First-principles data

## ordered W0.5Mo0.5Ge2 (010) surface (Cmmm), 8.2 Å film
PBEsol results
near-Fermi-level density of states (DOS, window half-width ≈ 0.2 eV): 0.752 states/eV per atom

## ordered CrTeBr0.5I0.5 (Pmm2)
rVV10 results
near-Fermi-level density of states (DOS, window half-width ≈ 0.2 eV): 0.221 states/eV per atom
DOS spin polarization near EF: 71.48 %
largest atomic spin magnetic moment: 3.089 Bohr magnetons

## HfNbSnS6 (P312)
r2SCAN+D3(BJ) results
near-Fermi-level density of states (DOS, window half-width ≈ 0.2 eV): 0.241 states/eV per atom

## Fe5Zn (Cmmm)
r2SCAN results
near-Fermi-level density of states (DOS, window half-width ≈ 0.2 eV): 0.434 states/eV per atom
DOS spin polarization near EF: -31.57 %
largest atomic spin magnetic moment: 2.663 Bohr magnetons

## ordered ZrIn0.5Al0.5 (110) surface (P4/mmm), 4.3 Å film
TASK results
near-Fermi-level density of states (DOS, window half-width ≈ 0.2 eV): 1.549 states/eV per atom

## Zr4NiGa (100) surface (I422), 13.3 Å film
LDA results
near-Fermi-level density of states (DOS, window half-width ≈ 0.2 eV): 1.265 states/eV per atom

## Ti4Ru5Al (P4/mmm), (101) surface, 11.9 Å film
PBEsol results
near-Fermi-level density of states (DOS, window half-width ≈ 0.2 eV): 0.423 states/eV per atom

## CuZnBi (F-43m)
r2SCAN+SOC results
near-Fermi-level density of states (DOS, window half-width ≈ 0.2 eV): 0.273 states/eV per atom
mean magnitude of the group velocity on the Fermi surface: 9.827 10⁵ m/s